First-principles data

| Formula | System | Functional | Absolute height relative to the sheet midplane [Å] | net Bader charge of chlorine [e] | m_Cl within the PAW augmentation sphere [μ_B] | Nearest-neighbor distance from guest Cl to sheet C [Å] | Maximum displacement of the membrane atoms [Å] |
|---|---|---|---|---|---|---|---|
| one Cl atom on free-standing pristine graphene | where it lands | r2SCAN+rVV10 | 2.89 | -0.50 | 0.33 | 2.88 | 0.02 |